First-principles data

With rev-vdW-DF2, we obtain for HCOOH* → HCOO* + H* on Ir(211) precovered with 1.8 CH₂CHCH₂/nm² (1.09 nm² surface supercell) (remark: this method missed its lab check on clean surfaces' barriers; the barrier may be too low, as DFT didn't follow the whole path) a transition-state energy relative to the adsorbed reactant of 0.27 eV, a reverse activation energy relative to the separately adsorbed products of 1.42 eV and a TS energy shift, covered minus clean surface, gas-referenced of 0.05 eV.
Calculations on the reaction CHCHCC* → C2H2* + C2* on Al/Cu-terminated η2-CuAl(001) (axes b < c < a) with optB88-vdW//rev-vdW-DF2 (remark: the same calculation in rev-vdW-DF2 missed its lab check) yield a transition-state energy relative to the adsorbed reactant of 1.11 eV.
With optB88-vdW//rev-vdW-DF2, we obtain for the reaction CH2CCHCC* → CHCCHCC* + H* on Al-terminated NiAl(100) (remark: the same calculation in rev-vdW-DF2 missed its lab check) a transition-state energy relative to the adsorbed reactant of 0.80 eV.
Calculations on Rh(CH₂CHCH₂)(CO)₂* dissociation to Rh(CO)₂* + CH₂CHCH₂* on CH₂CHCH₂-precovered Rh(211) (1.9 CH₂CHCH₂ nm⁻²) (1.07 nm² surface supercell) with RPBE//rev-vdW-DF2 (remark: the layer rearranges into a higher form than its reference, and a lower one may exist) yield a transition-state energy relative to the adsorbed reactant of 0.09 eV and a transition-state energy referenced to the vapor-phase reactant of -0.85 eV.
With optB88-vdW//rev-vdW-DF2, we obtain for the decomposition of the MoBr adsorbate to Mo and Br adatoms on molybdenum (111) (remark: the same calculation in rev-vdW-DF2 missed its lab check; only an estimate, as no saddle converged) a transition-state energy relative to the adsorbed reactant of 0.30 eV.
Calculations on the reaction Al(C2H5)3Cl* → Al(C2H5)3* + Cl* on Al/Cu-terminated θ-CuAl2(101) with RPBE//rev-vdW-DF2 (remark: only an estimate, as no saddle converged) yield a transition-state energy relative to the adsorbed reactant of 0.26 eV.
With optB88-vdW//rev-vdW-DF2, we obtain for the reaction Ti(N(CH3)2)2Cl2* → Ti(CH3NCH2)(N(CH3)2)Cl2* + H* on Si-terminated C54-TiSi2(111) precovered with 7.3 CH3 per nm² (1.36 nm² surface supercell) (remark: the same calculation in rev-vdW-DF2 missed its lab check on clean surfaces' barriers; the surface itself rearranges; the layer rearranges into a lower form than its reference; an adsorbed state may be short-lived; the layer has a lower arrangement that the search missed; counts from the reactant's rearranged layer; may include a further rebuilding of the surface) a transition-state energy relative to the adsorbed reactant of 1.48 eV.
With r2SCAN+rVV10//rev-vdW-DF2, we obtain for the reaction Co(acac)3* → Co(acac)2* + acac* on Si-terminated CoSi2(111) precovered with 2.0 acac per nm² (1.49 nm² cell, acac: acetylacetonate) (remark: the same calculation in rev-vdW-DF2 missed its lab check on clean surfaces' barriers; the surface itself rearranges; a lower path may have been missed; DFT didn't follow the whole path) a transition-state energy relative to the adsorbed reactant of 1.53 eV and a transition-state energy referenced to the vapor-phase reactant of 0.53 eV.
Calculations on the reaction HfCpCl3* → Hf(cyclo[CCHCHCHCH])Cl3* + H* on Si-terminated HfSi(210) (axes b < c < a) with rev-vdW-DF2 (remark: this method missed its lab check; the barrier may be too low, as DFT didn't follow the whole path) yield a transition-state energy relative to the adsorbed reactant of 0.96 eV and a transition-state energy referenced to the vapor-phase reactant of -1.42 eV.
With r2SCAN+rVV10//rev-vdW-DF2, we obtain for the surface reaction Al(CH₃)ClF_ads → Al(CH₃)F_ads + Cl_ads on RuAl(110), Al/Ru termination (remark: the same calculation in rev-vdW-DF2 missed its lab check; the slab's lower magnetic state isn't used) a transition-state energy relative to the adsorbed reactant of 0.13 eV and a transition-state energy referenced to the vapor-phase reactant of -2.08 eV.
Calculations on CH₃OH* → CH₃O* + H* on Ru(0001) with 1.9 chd per nm² (1.59 nm² cell, chd: 1,3-cyclohexadiene) with r2SCAN+rVV10//rev-vdW-DF2 (remark: the same calculation in rev-vdW-DF2 missed its lab check on clean surfaces' barriers) yield a transition-state energy relative to the adsorbed reactant of 0.61 eV and a reverse activation energy relative to the separately adsorbed products of 1.39 eV.
Calculations on the reaction HCl* → Cl* + H* on Ni-terminated δ-Ni2Si(100) (axes b < a < c) precovered with 3.8 SiCl per nm² (1.05 nm² surface supercell) with optB88-vdW//rev-vdW-DF2 (remark: the same calculation in rev-vdW-DF2 missed its lab check on clean surfaces' barriers) yield a transition-state energy relative to the adsorbed reactant of 0.13 eV and a reverse activation energy relative to the separately adsorbed products of 0.77 eV.
With optB88-vdW//rev-vdW-DF2, we obtain for the reaction TiF4* → TiF3* + F* on Al-terminated γ-TiAl(110) precovered with 17.5 Al per nm² (1.37 nm² surface supercell) (remark: the same calculation in rev-vdW-DF2 missed its lab check on clean surfaces' barriers; the saddle has no imaginary mode on a rigid slab) a transition-state energy relative to the adsorbed reactant of 0.72 eV, a transition-state energy referenced to the vapor-phase reactant of -1.03 eV and a TS energy shift, covered minus clean surface, gas-referenced of 0.55 eV.
Calculations on the surface step H₂* → 2 H* over Al-terminated Al₃Ti(110) carrying 11.4 Cl per nm² (1.4 nm² surface supercell) with RPBE//rev-vdW-DF2 (remark: the surface itself rearranges; an adsorbed state may be short-lived; the layer has a lower arrangement that the search missed; the barrier may be far too high, as the path may not begin at the reactant's lowest pose; may include a further rebuilding of the surface; a lower path may have been missed; DFT didn't follow the whole path) yield a transition-state energy relative to the adsorbed reactant of 1.03 eV.
Calculations on the surface reaction HCO_ads → CH_ads + O_ads on Ti₅Si₃(0001), Si/Ti termination with r2SCAN+rVV10//rev-vdW-DF2 (remark: the same calculation in rev-vdW-DF2 missed its lab check; run without spin, with rev-vdW-DF2's change with spin added; the program warned about an electronic state) yield a transition-state energy relative to the adsorbed reactant of 0.44 eV.
Calculations on loss of one I from adsorbed SiI₃OC(CH₃)(CHC(CH₃)(O)) to adsorbed SiI₂OC(CH₃)(CHC(CH₃)(O)) plus adsorbed I on Ni/Si-terminated NiSi(010) in the b < a < c setting with optB88-vdW//rev-vdW-DF2 (remark: the same calculation in rev-vdW-DF2 missed its lab check; a lower, chelated state may have been missed; the barrier may be too low, as DFT didn't follow the whole path; it probably has a faster way to split) yield a transition-state energy relative to the adsorbed reactant of 0.30 eV.